Within r2SCAN+U, CoSn2F11 [Ibam] is found to have a DOS effective mass md* of the conduction band of 29 m_0, an electron effective density of states (Nc) at room temperature of 3.9e+21 cm⁻³, an energy of the next same-spin conduction band above the lowest conduction band of 0.90 eV, a hole effective mass mh* of 11 m_0, a hole density-of-states effective mass of 7.7 m_0 and a hole effective density of states (Nv) at room temperature of 5.3e+20 cm⁻³.